- InGaGeF6 (P3m1, No. 156): r²SCAN+rVV10 stiffness coefficient c11 75.4 GPa, stiffness coefficient c12 33.5 GPa, stiffness coefficient c13 10.8 GPa, stiffness coefficient c33 9.2 GPa, stiffness coefficient c44 12.5 GPa, stiffness coefficient c14 -3.8 GPa
- Y2Ru2Si2B (C2/m): r²SCAN stiffness coefficient c44 60.4 GPa, stiffness coefficient c55 85.1 GPa, stiffness coefficient c66 95.8 GPa, stiffness coefficient c15 -26.4 GPa, stiffness coefficient c25 10.4 GPa, stiffness coefficient c35 23.5 GPa
- SrMg2Ni intermetallic (Cmcm, No. 63): r²SCAN stiffness coefficient c11 57.8 GPa, stiffness coefficient c12 25.6 GPa, stiffness coefficient c13 35.5 GPa, stiffness coefficient c22 43.9 GPa, stiffness coefficient c23 21.8 GPa, stiffness coefficient c33 66.5 GPa
- V2P5O16 (P2/c, No. 13): r²SCAN+U stiffness coefficient c11 111 GPa, stiffness coefficient c12 21.6 GPa, stiffness coefficient c13 -1.5 GPa, stiffness coefficient c22 97.2 GPa, stiffness coefficient c23 8.2 GPa, stiffness coefficient c33 127 GPa
- CuWO4 (P21/c): r²SCAN stiffness coefficient c11 321 GPa, stiffness coefficient c12 179 GPa, stiffness coefficient c13 101 GPa, stiffness coefficient c22 295 GPa, stiffness coefficient c23 139 GPa, stiffness coefficient c33 293 GPa
- TlVTeO6 (P312, No. 149): r²SCAN stiffness coefficient c11 171 GPa, stiffness coefficient c12 104 GPa, stiffness coefficient c13 24.2 GPa, stiffness coefficient c33 44.1 GPa, stiffness coefficient c44 14.8 GPa, stiffness coefficient c15 -7.7 GPa
- NiPd2O2(SeO4) (C2/c, No. 15): r²SCAN+U stiffness coefficient c44 61.4 GPa, stiffness coefficient c55 75.7 GPa, stiffness coefficient c66 61.6 GPa, stiffness coefficient c15 63.3 GPa, stiffness coefficient c25 -25.3 GPa, stiffness coefficient c35 -9.2 GPa
- CuCrTe4 (P2/m): r²SCAN+rVV10 stiffness coefficient c46 -3.6 GPa
- KLaP2S6 (P2_1/c, No. 14): r²SCAN stiffness coefficient c11 33.2 GPa, stiffness coefficient c12 15.8 GPa, stiffness coefficient c13 12.8 GPa, stiffness coefficient c22 42.0 GPa, stiffness coefficient c23 24.0 GPa, stiffness coefficient c33 56.4 GPa
- barium lead phosphide Ba5PbP2 (I4/mcm, No. 140): r²SCAN+rVV10 stiffness coefficient c11 51.3 GPa, stiffness coefficient c12 25.1 GPa, stiffness coefficient c13 13.3 GPa, stiffness coefficient c33 42.8 GPa, stiffness coefficient c44 15.7 GPa, stiffness coefficient c66 25.9 GPa
- neodymium vanadium oxide NdVO3 (P-1, No. 2): r²SCAN+U stiffness coefficient c45 -2.2 GPa, stiffness coefficient c46 -1.8 GPa, stiffness coefficient c56 0.7 GPa
- CoRh6Pt intermetallic (C2/m, No. 12): r²SCAN stiffness coefficient c44 172 GPa, stiffness coefficient c55 119 GPa, stiffness coefficient c66 165 GPa, stiffness coefficient c15 -38.1 GPa, stiffness coefficient c25 -8.7 GPa, stiffness coefficient c35 35.0 GPa
- CdSn2F6·6H2O (P-1, No. 2): r²SCAN+rVV10 stiffness coefficient c24 0.7 GPa, stiffness coefficient c25 -0.2 GPa, stiffness coefficient c26 1.1 GPa, stiffness coefficient c34 -5.3 GPa, stiffness coefficient c35 0.2 GPa, stiffness coefficient c36 1.0 GPa
- C10H8B2N4F4 (C2/m, No. 12): r²SCAN+rVV10 stiffness coefficient c46 1.0 GPa
- Sr2WN3 (P-1): r²SCAN stiffness coefficient c45 -2.6 GPa, stiffness coefficient c46 -3.1 GPa, stiffness coefficient c56 -5.9 GPa
- Mg8CuAu2 intermetallic (C2/m, No. 12): r²SCAN stiffness coefficient c46 3.3 GPa
- cesium selenocyanate (CsSeCN) (Pnma, No. 62): r²SCAN+rVV10 stiffness coefficient c44 4.2 GPa, stiffness coefficient c55 10.0 GPa, stiffness coefficient c66 4.5 GPa
- manganese cobalt silicide Mn5Co6Si (Immm, No. 71): r²SCAN stiffness coefficient c11 409 GPa, stiffness coefficient c12 157 GPa, stiffness coefficient c13 78.7 GPa, stiffness coefficient c22 333 GPa, stiffness coefficient c23 155 GPa, stiffness coefficient c33 411 GPa
- VW2 intermetallic (Fmmm, No. 69): r²SCAN stiffness coefficient c11 457 GPa, stiffness coefficient c12 199 GPa, stiffness coefficient c13 183 GPa, stiffness coefficient c22 411 GPa, stiffness coefficient c23 217 GPa, stiffness coefficient c33 422 GPa
- Ba3Sr2Ga2 intermetallic (C2/m, No. 12): r²SCAN stiffness coefficient c11 23.4 GPa, stiffness coefficient c12 12.9 GPa, stiffness coefficient c13 9.1 GPa, stiffness coefficient c22 26.5 GPa, stiffness coefficient c23 8.2 GPa, stiffness coefficient c33 24.9 GPa
- tantalum gallium arsenide Ta5Ga2As (Fmmm, No. 69): r²SCAN stiffness coefficient c44 122 GPa, stiffness coefficient c55 67.3 GPa, stiffness coefficient c66 64.8 GPa
- TiPt5Sb (P4/mmm): r²SCAN stiffness coefficient c11 272 GPa, stiffness coefficient c12 169 GPa, stiffness coefficient c13 157 GPa, stiffness coefficient c33 278 GPa, stiffness coefficient c44 41.5 GPa, stiffness coefficient c66 122 GPa
- Ir3Te4S2 (C2/m, No. 12): r²SCAN stiffness coefficient c44 62.9 GPa, stiffness coefficient c55 64.2 GPa, stiffness coefficient c66 54.1 GPa, stiffness coefficient c15 -12.0 GPa, stiffness coefficient c25 7.8 GPa, stiffness coefficient c35 4.1 GPa
- V11Ga intermetallic (Immm, No. 71): r²SCAN stiffness coefficient c11 181 GPa, stiffness coefficient c12 127 GPa, stiffness coefficient c13 120 GPa, stiffness coefficient c22 223 GPa, stiffness coefficient c23 99.1 GPa, stiffness coefficient c33 207 GPa